DFT results

With PBEsol, we obtain for the (100) facet of tetragonal YIr₂GaSi [#129] (film 4.1 angstroms in thickness) an E_surf of 1.76 J/m^2.
Calculations on the (110) surface of ZnV2O6 [Amm2] (5.6 Å film) with PBEsol yield an avg. NN distance rNN of 1.705 Å, a film thickness measured between the outermost atomic centers of 4.477 Å and a minimum nearest-neighbour distance of 1.573 Å.
With r2SCAN, we obtain for a Si(P) center (site 4 of 4) in monoclinic Al₆NP₄As [#6] (site fraction 1/8) a lattice parameter a of 6.499 Å, a lattice constant b of 3.770 Å, a lattice parameter c of 9.348 Å, a mean distance between the dopant and its 4 nearest neighbours of 2.394 Å and an atomic volume change ΔΩ/Ω0 of 1.067 %.
Calculations on rhombohedral NbSn₂S₆ [#148] with rVV10 yield an atomic volume of 23.1 Å³/atom.